First-principles data

formula  symmetry  theory  remark  ΔE<sub>f</sub> [eV per atom]
V<sub>6</sub>BiSb<sub>3</sub>  R3m  DFT-r2SCAN  -  -0.11
Pd<sub>6</sub>NiPtGe<sub>4</sub>Si<sub>4</sub>  Cm  DFT-PBE  doubtful: it includes the strain energy of another functional's geometry  -0.46
Heusler LiAg<sub>2</sub>Sn  Fm-3m  DFT-PBE  doubtful: it includes the strain energy of another functional's geometry  -0.20
LaBa<sub>2</sub>TaO<sub>6</sub>  C2/m  MACE-MPA-0 (machine-learned potential)  -  -3.25